Calculated properties

We ran r²SCAN+U and HSE06 on Al3CrO6 in Pc, #7 and found that its static k value is 10. When La3AgGeS7 in P63, #173 is calculated with DFT-r2SCAN, the wavenumber of the highest-lying longitudinal polar phonon is 430 cm⁻¹. When Sr4AsPBr2 in P2/m, #10 is calculated with r²SCAN+rVV10, the phonon cut-off frequency ν_max is 280 cm⁻¹, the frequency of the highest longitudinal optical (LO) mode at the Γ point is 280 cm⁻¹, the average phonon wavenumber is 121 cm⁻¹, the θ_D (from mean phonon frequency) is 233 K, the largest phonon DOS gap is 0 cm⁻¹ and the zero-point energy (ZPE) is 22.5 meV atom⁻¹. When AgMgPO4 in I-4, #82 is calculated with DFT-r2SCAN, the clamped-ion dielectric permittivity ε(∞) is 2.64, the phonon contribution to the static permittivity is 3.12, the n is 1.62, the n_max − n_min is 0.007, the R (below E_g) is 0.057 and the clamped-ion polarisability is 8.48 Å³ per formula unit.